* gaseous VO(OH)2, name: dihydroxooxovanadium: binary-encounter-Bethe (BEB) theory on G0W0 levels//ωB97X-D3(BJ) (remark: not checked against measurements) electron-impact ionization rate coefficient (Maxwellian electrons, kT = 2 eV) 1.3e-16 m³/s, electron-impact ionization rate coefficient (Maxwellian electrons, kT = 3 eV) 1.3e-15 m³/s, electron-impact ionization rate coefficient (Maxwellian electrons, kT = 5 eV) 9.5e-15 m³/s, electron-impact ionization rate coefficient (Maxwellian electrons, kT = 10 eV) 5.4e-14 m³/s
* gaseous InHCl2, name: dichlorohydridoindium: binary-encounter-Bethe (BEB) theory on G0W0 levels//ωB97X-D3(BJ) (remark: not checked against measurements) electron-impact ionization rate coefficient (Maxwellian electrons, kT = 2 eV) 2.2e-16 m³/s, electron-impact ionization rate coefficient (Maxwellian electrons, kT = 3 eV) 2.2e-15 m³/s, electron-impact ionization rate coefficient (Maxwellian electrons, kT = 5 eV) 1.5e-14 m³/s, electron-impact ionization rate coefficient (Maxwellian electrons, kT = 10 eV) 8e-14 m³/s
* gaseous InH3(C2H4), name: (ethylene)trihydridoindium: binary-encounter-Bethe (BEB) theory on G0W0 levels//ωB97X-D3(BJ) (remark: not checked against measurements) electron-impact ionization rate coefficient (Maxwellian electrons, kT = 2 eV) 3.4e-16 m³/s, electron-impact ionization rate coefficient (Maxwellian electrons, kT = 3 eV) 2.7e-15 m³/s, electron-impact ionization rate coefficient (Maxwellian electrons, kT = 5 eV) 1.7e-14 m³/s, electron-impact ionization rate coefficient (Maxwellian electrons, kT = 10 eV) 8.2e-14 m³/s
* gaseous Cr(CO)5(SMe2), name: pentacarbonyl(dimethyl sulfide)chromium: binary-encounter-Bethe (BEB) theory on G0W0 levels//ωB97X-D3(BJ) (remark: not checked against measurements) electron-impact ionization rate coefficient (Maxwellian electrons, kT = 2 eV) 1.1e-15 m³/s, electron-impact ionization rate coefficient (Maxwellian electrons, kT = 3 eV) 6.5e-15 m³/s, electron-impact ionization rate coefficient (Maxwellian electrons, kT = 5 eV) 3.7e-14 m³/s, electron-impact ionization rate coefficient (Maxwellian electrons, kT = 10 eV) 1.9e-13 m³/s
* gaseous HOCO, name: hydroxyformyl radical: binary-encounter-Bethe (BEB) theory on G0W0 levels//ωB97X-D3(BJ) (remark: not checked against measurements) electron-impact ionization rate coefficient (Maxwellian electrons, kT = 2 eV) 5.2e-17 m³/s, electron-impact ionization rate coefficient (Maxwellian electrons, kT = 3 eV) 5.1e-16 m³/s, electron-impact ionization rate coefficient (Maxwellian electrons, kT = 5 eV) 4e-15 m³/s, electron-impact ionization rate coefficient (Maxwellian electrons, kT = 10 eV) 2.6e-14 m³/s
* gaseous BFCl2, name: dichlorofluoroborane: binary-encounter-Bethe (BEB) theory on G0W0 levels//ωB97X-D3(BJ) (remark: not checked against measurements) electron-impact ionization rate coefficient (Maxwellian electrons, kT = 2 eV) 8.6e-17 m³/s, electron-impact ionization rate coefficient (Maxwellian electrons, kT = 3 eV) 1e-15 m³/s, electron-impact ionization rate coefficient (Maxwellian electrons, kT = 5 eV) 8.5e-15 m³/s, electron-impact ionization rate coefficient (Maxwellian electrons, kT = 10 eV) 5.3e-14 m³/s
* gaseous Cu(NH2), name: amidocopper: binary-encounter-Bethe (BEB) theory on G0W0 levels//ωB97X-D3(BJ) (remark: not checked against measurements) electron-impact ionization rate coefficient (Maxwellian electrons, kT = 2 eV) 3.4e-16 m³/s, electron-impact ionization rate coefficient (Maxwellian electrons, kT = 3 eV) 2.1e-15 m³/s, electron-impact ionization rate coefficient (Maxwellian electrons, kT = 5 eV) 1.1e-14 m³/s, electron-impact ionization rate coefficient (Maxwellian electrons, kT = 10 eV) 5e-14 m³/s
* gaseous PdCp2, name: bis(cyclopentadienyl)palladium: binary-encounter-Bethe (BEB) theory on Hartree-Fock orbitals with an ωB97M-V threshold (remark: not checked against measurements; a ground state's spin is unsure) electron-impact ionization rate coefficient (Maxwellian electrons, kT = 2 eV) 2e-15 m³/s, electron-impact ionization rate coefficient (Maxwellian electrons, kT = 3 eV) 1e-14 m³/s, electron-impact ionization rate coefficient (Maxwellian electrons, kT = 5 eV) 4.7e-14 m³/s, electron-impact ionization rate coefficient (Maxwellian electrons, kT = 10 eV) 2e-13 m³/s
* gaseous HMe-amd, name: N,N'-dimethylacetamidine: binary-encounter-Bethe (BEB) theory on G0W0 levels//ωB97X-D3(BJ) (remark: not checked against measurements) electron-impact ionization rate coefficient (Maxwellian electrons, kT = 2 eV) 5.2e-16 m³/s, electron-impact ionization rate coefficient (Maxwellian electrons, kT = 3 eV) 3.6e-15 m³/s, electron-impact ionization rate coefficient (Maxwellian electrons, kT = 5 eV) 2.2e-14 m³/s, electron-impact ionization rate coefficient (Maxwellian electrons, kT = 10 eV) 1.1e-13 m³/s
* gaseous BMe2(PH3), name: dimethyl(phosphine)boron: binary-encounter-Bethe (BEB) theory on G0W0 levels//ωB97X-D3(BJ) (remark: not checked against measurements) electron-impact ionization rate coefficient (Maxwellian electrons, kT = 2 eV) 1.3e-15 m³/s, electron-impact ionization rate coefficient (Maxwellian electrons, kT = 3 eV) 6e-15 m³/s, electron-impact ionization rate coefficient (Maxwellian electrons, kT = 5 eV) 2.8e-14 m³/s, electron-impact ionization rate coefficient (Maxwellian electrons, kT = 10 eV) 1.2e-13 m³/s
* gaseous InCl2(hfac), name: dichloro(hexafluoroacetylacetonato)indium: binary-encounter-Bethe (BEB) theory on Hartree-Fock orbitals with an ωB97M-V threshold (remark: not checked against measurements) electron-impact ionization rate coefficient (Maxwellian electrons, kT = 2 eV) 1.9e-16 m³/s, electron-impact ionization rate coefficient (Maxwellian electrons, kT = 3 eV) 2e-15 m³/s, electron-impact ionization rate coefficient (Maxwellian electrons, kT = 5 eV) 1.7e-14 m³/s, electron-impact ionization rate coefficient (Maxwellian electrons, kT = 10 eV) 1.1e-13 m³/s
* gaseous SnCl2(NMe2)2, name: dichlorobis(dimethylamido)tin: binary-encounter-Bethe (BEB) theory on G0W0 levels//ωB97X-D3(BJ) (remark: not checked against measurements) electron-impact ionization rate coefficient (Maxwellian electrons, kT = 2 eV) 6.8e-16 m³/s, electron-impact ionization rate coefficient (Maxwellian electrons, kT = 3 eV) 5.5e-15 m³/s, electron-impact ionization rate coefficient (Maxwellian electrons, kT = 5 eV) 3.6e-14 m³/s, electron-impact ionization rate coefficient (Maxwellian electrons, kT = 10 eV) 1.9e-13 m³/s
* gaseous ZrOI, name: iodooxozirconium: binary-encounter-Bethe (BEB) theory on G0W0 levels//ωB97X-D3(BJ) (remark: not checked against measurements) electron-impact ionization rate coefficient (Maxwellian electrons, kT = 2 eV) 1.1e-15 m³/s, electron-impact ionization rate coefficient (Maxwellian electrons, kT = 3 eV) 6.3e-15 m³/s, electron-impact ionization rate coefficient (Maxwellian electrons, kT = 5 eV) 3.1e-14 m³/s, electron-impact ionization rate coefficient (Maxwellian electrons, kT = 10 eV) 1.2e-13 m³/s
* gaseous Y(OH)2, name: dihydroxoyttrium: binary-encounter-Bethe (BEB) theory on G0W0 levels//ωB97X-D3(BJ) (remark: not checked against measurements) electron-impact ionization rate coefficient (Maxwellian electrons, kT = 2 eV) 2.2e-15 m³/s, electron-impact ionization rate coefficient (Maxwellian electrons, kT = 3 eV) 8.1e-15 m³/s, electron-impact ionization rate coefficient (Maxwellian electrons, kT = 5 eV) 2.8e-14 m³/s, electron-impact ionization rate coefficient (Maxwellian electrons, kT = 10 eV) 9.4e-14 m³/s
* gaseous W(CO)(PH3), name: carbonyl(phosphine)tungsten: binary-encounter-Bethe (BEB) theory on G0W0 levels//ωB97X-D3(BJ) (remark: not checked against measurements) electron-impact ionization rate coefficient (Maxwellian electrons, kT = 2 eV) 2.6e-15 m³/s, electron-impact ionization rate coefficient (Maxwellian electrons, kT = 3 eV) 1.2e-14 m³/s, electron-impact ionization rate coefficient (Maxwellian electrons, kT = 5 eV) 4.6e-14 m³/s, electron-impact ionization rate coefficient (Maxwellian electrons, kT = 10 eV) 1.6e-13 m³/s
* gaseous Se(CF3), name: (trifluoromethyl)selenium: binary-encounter-Bethe (BEB) theory on G0W0 levels//ωB97X-D3(BJ) (remark: not checked against measurements) electron-impact ionization rate coefficient (Maxwellian electrons, kT = 2 eV) 1.6e-16 m³/s, electron-impact ionization rate coefficient (Maxwellian electrons, kT = 3 eV) 1.4e-15 m³/s, electron-impact ionization rate coefficient (Maxwellian electrons, kT = 5 eV) 9.2e-15 m³/s, electron-impact ionization rate coefficient (Maxwellian electrons, kT = 10 eV) 5.1e-14 m³/s
* gaseous BMe3(NCMe), name: (acetonitrile)trimethylboron: binary-encounter-Bethe (BEB) theory on G0W0 levels//ωB97X-D3(BJ) (remark: not checked against measurements) electron-impact ionization rate coefficient (Maxwellian electrons, kT = 2 eV) 4.7e-16 m³/s, electron-impact ionization rate coefficient (Maxwellian electrons, kT = 3 eV) 3.9e-15 m³/s, electron-impact ionization rate coefficient (Maxwellian electrons, kT = 5 eV) 2.6e-14 m³/s, electron-impact ionization rate coefficient (Maxwellian electrons, kT = 10 eV) 1.4e-13 m³/s
* gaseous Mg(EtCp)F, name: (ethylcyclopentadienyl)fluoromagnesium: binary-encounter-Bethe (BEB) theory on G0W0 levels//ωB97X-D3(BJ) (remark: not checked against measurements) electron-impact ionization rate coefficient (Maxwellian electrons, kT = 2 eV) 6e-16 m³/s, electron-impact ionization rate coefficient (Maxwellian electrons, kT = 3 eV) 4.4e-15 m³/s, electron-impact ionization rate coefficient (Maxwellian electrons, kT = 5 eV) 2.8e-14 m³/s, electron-impact ionization rate coefficient (Maxwellian electrons, kT = 10 eV) 1.4e-13 m³/s
* gaseous RhCl4, name: rhodium tetrachloride: binary-encounter-Bethe (BEB) theory on G0W0 levels//ωB97X-D3(BJ) (remark: not checked against measurements) electron-impact ionization rate coefficient (Maxwellian electrons, kT = 2 eV) 3.6e-16 m³/s, electron-impact ionization rate coefficient (Maxwellian electrons, kT = 3 eV) 3.4e-15 m³/s, electron-impact ionization rate coefficient (Maxwellian electrons, kT = 5 eV) 2.4e-14 m³/s, electron-impact ionization rate coefficient (Maxwellian electrons, kT = 10 eV) 1.3e-13 m³/s
* gaseous Co(CO)(NO)(thf), name: carbonyl(nitrosyl)(tetrahydrofuran)cobalt: binary-encounter-Bethe (BEB) theory on G0W0 levels//ωB97X-D3(BJ) (remark: not checked against measurements; spin-contaminated) electron-impact ionization rate coefficient (Maxwellian electrons, kT = 2 eV) 9.4e-16 m³/s, electron-impact ionization rate coefficient (Maxwellian electrons, kT = 3 eV) 5.4e-15 m³/s, electron-impact ionization rate coefficient (Maxwellian electrons, kT = 5 eV) 2.9e-14 m³/s, electron-impact ionization rate coefficient (Maxwellian electrons, kT = 10 eV) 1.5e-13 m³/s
* gaseous GeCl2I2, name: dichlorodiiodogermane: binary-encounter-Bethe (BEB) theory on G0W0 levels//ωB97X-D3(BJ) (remark: not checked against measurements) electron-impact ionization rate coefficient (Maxwellian electrons, kT = 2 eV) 6.8e-16 m³/s, electron-impact ionization rate coefficient (Maxwellian electrons, kT = 3 eV) 5.6e-15 m³/s, electron-impact ionization rate coefficient (Maxwellian electrons, kT = 5 eV) 3.5e-14 m³/s, electron-impact ionization rate coefficient (Maxwellian electrons, kT = 10 eV) 1.7e-13 m³/s
* gaseous SiH(NHtBu), name: (tert-butylamido)hydridosilicon: binary-encounter-Bethe (BEB) theory on G0W0 levels//ωB97X-D3(BJ) (remark: not checked against measurements) electron-impact ionization rate coefficient (Maxwellian electrons, kT = 2 eV) 6.9e-16 m³/s, electron-impact ionization rate coefficient (Maxwellian electrons, kT = 3 eV) 4.8e-15 m³/s, electron-impact ionization rate coefficient (Maxwellian electrons, kT = 5 eV) 2.8e-14 m³/s, electron-impact ionization rate coefficient (Maxwellian electrons, kT = 10 eV) 1.4e-13 m³/s
* gaseous In(NH2)2, name: diamidoindium: binary-encounter-Bethe (BEB) theory on G0W0 levels//ωB97X-D3(BJ) (remark: not checked against measurements) electron-impact ionization rate coefficient (Maxwellian electrons, kT = 2 eV) 6e-16 m³/s, electron-impact ionization rate coefficient (Maxwellian electrons, kT = 3 eV) 3.6e-15 m³/s, electron-impact ionization rate coefficient (Maxwellian electrons, kT = 5 eV) 1.9e-14 m³/s, electron-impact ionization rate coefficient (Maxwellian electrons, kT = 10 eV) 8.1e-14 m³/s
* gaseous Pt(CO)3(NH3), name: amminetricarbonylplatinum: binary-encounter-Bethe (BEB) theory on Hartree-Fock orbitals with an ωB97M-V threshold (remark: not checked against measurements) electron-impact ionization rate coefficient (Maxwellian electrons, kT = 2 eV) 5.6e-16 m³/s, electron-impact ionization rate coefficient (Maxwellian electrons, kT = 3 eV) 3.7e-15 m³/s
* gaseous HfCl3(NMe2), name: trichloro(dimethylamido)hafnium: binary-encounter-Bethe (BEB) theory on G0W0 levels//ωB97X-D3(BJ) (remark: not checked against measurements) electron-impact ionization rate coefficient (Maxwellian electrons, kT = 2 eV) 4.5e-16 m³/s, electron-impact ionization rate coefficient (Maxwellian electrons, kT = 3 eV) 4.1e-15 m³/s, electron-impact ionization rate coefficient (Maxwellian electrons, kT = 5 eV) 2.9e-14 m³/s, electron-impact ionization rate coefficient (Maxwellian electrons, kT = 10 eV) 1.6e-13 m³/s
* gaseous GeMe4, name: tetramethylgermane: binary-encounter-Bethe (BEB) theory on G0W0 levels//ωB97X-D3(BJ) (remark: not checked against measurements) electron-impact ionization rate coefficient (Maxwellian electrons, kT = 2 eV) 3.6e-16 m³/s, electron-impact ionization rate coefficient (Maxwellian electrons, kT = 3 eV) 3.2e-15 m³/s, electron-impact ionization rate coefficient (Maxwellian electrons, kT = 5 eV) 2.2e-14 m³/s, electron-impact ionization rate coefficient (Maxwellian electrons, kT = 10 eV) 1.2e-13 m³/s
* gaseous IrCl3, name: iridium trichloride: binary-encounter-Bethe (BEB) theory on G0W0 levels//ωB97X-D3(BJ) (remark: not checked against measurements) electron-impact ionization rate coefficient (Maxwellian electrons, kT = 2 eV) 4e-16 m³/s, electron-impact ionization rate coefficient (Maxwellian electrons, kT = 3 eV) 3.4e-15 m³/s, electron-impact ionization rate coefficient (Maxwellian electrons, kT = 5 eV) 2.3e-14 m³/s, electron-impact ionization rate coefficient (Maxwellian electrons, kT = 10 eV) 1.2e-13 m³/s
* gaseous Ru(allyl)I(CO), name: (allyl)(carbonyl)iodoruthenium: binary-encounter-Bethe (BEB) theory on G0W0 levels//ωB97X-D3(BJ) (remark: not checked against measurements) electron-impact ionization rate coefficient (Maxwellian electrons, kT = 2 eV) 1.2e-15 m³/s, electron-impact ionization rate coefficient (Maxwellian electrons, kT = 3 eV) 7.8e-15 m³/s, electron-impact ionization rate coefficient (Maxwellian electrons, kT = 5 eV) 4.1e-14 m³/s, electron-impact ionization rate coefficient (Maxwellian electrons, kT = 10 eV) 1.8e-13 m³/s
* gaseous SF3Br, name: bromotrifluorosulfur: binary-encounter-Bethe (BEB) theory on G0W0 levels//ωB97X-D3(BJ) (remark: not checked against measurements) electron-impact ionization rate coefficient (Maxwellian electrons, kT = 2 eV) 9.8e-17 m³/s, electron-impact ionization rate coefficient (Maxwellian electrons, kT = 3 eV) 1.1e-15 m³/s, electron-impact ionization rate coefficient (Maxwellian electrons, kT = 5 eV) 8.8e-15 m³/s, electron-impact ionization rate coefficient (Maxwellian electrons, kT = 10 eV) 5.5e-14 m³/s
* gaseous GaH(OEt), name: ethoxohydridogallium: binary-encounter-Bethe (BEB) theory on G0W0 levels//ωB97X-D3(BJ) (remark: not checked against measurements) electron-impact ionization rate coefficient (Maxwellian electrons, kT = 2 eV) 3.9e-16 m³/s, electron-impact ionization rate coefficient (Maxwellian electrons, kT = 3 eV) 2.7e-15 m³/s, electron-impact ionization rate coefficient (Maxwellian electrons, kT = 5 eV) 1.6e-14 m³/s, electron-impact ionization rate coefficient (Maxwellian electrons, kT = 10 eV) 7.9e-14 m³/s
* gaseous CoCp(CO)(SMe2), name: carbonyl(cyclopentadienyl)(dimethyl sulfide)cobalt: binary-encounter-Bethe (BEB) theory on Hartree-Fock orbitals with an ωB97M-V threshold (remark: not checked against measurements; its ionization threshold is unsure; a ground state's spin is unsure) electron-impact ionization rate coefficient (Maxwellian electrons, kT = 2 eV) 1.5e-15 m³/s, electron-impact ionization rate coefficient (Maxwellian electrons, kT = 3 eV) 7.2e-15 m³/s, electron-impact ionization rate coefficient (Maxwellian electrons, kT = 5 eV) 3.5e-14 m³/s, electron-impact ionization rate coefficient (Maxwellian electrons, kT = 10 eV) 1.7e-13 m³/s
* gaseous SeH(vinyl), name: hydrido(vinyl)selenium: binary-encounter-Bethe (BEB) theory on G0W0 levels//ωB97X-D3(BJ) (remark: not checked against measurements) electron-impact ionization rate coefficient (Maxwellian electrons, kT = 2 eV) 4.7e-16 m³/s, electron-impact ionization rate coefficient (Maxwellian electrons, kT = 3 eV) 3.1e-15 m³/s, electron-impact ionization rate coefficient (Maxwellian electrons, kT = 5 eV) 1.7e-14 m³/s, electron-impact ionization rate coefficient (Maxwellian electrons, kT = 10 eV) 8e-14 m³/s